DFT results

Within HSE06 with spin–orbit coupling, the Ga0.5Al0.5Sb–Al0.125Ga0.875As0.3125Sb0.6875 heterointerface on a (001) GaSb substrate is found to have a conduction band discontinuity ΔEc (positive if higher in Al0.125Ga0.875As0.3125Sb0.6875) of -0.590 eV, a valence band discontinuity ΔEv (positive if higher in Ga0.5Al0.5Sb) of -0.121 eV, a computed bandgap of Ga0.5Al0.5Sb of 1.184 eV and a computed bandgap of Al0.125Ga0.875As0.3125Sb0.6875 of 0.473 eV.